Simulation summary

We ran MS2 on zinc-blende CdSe (F-43m, no. 216) and found that its G (polycrystalline average) is 14.9 GPa, its isotropic modulus of elasticity E is 40.8 GPa, its isotropic Poisson ratio ν is 0.367, its elastic stiffness constant C11 is 62.6 GPa, its elastic stiffness constant C12 is 45.6 GPa and its elastic stiffness constant C13 is 45.6 GPa. In experiments on CdSe (F-43m), the Young's modulus is 53 GPa (film, on GaSb (211)B substrate, nanoindentation). In experiments on CdSe (P63mc), the shear modulus is 15.3 GPa and the Poisson's ratio is 0.37.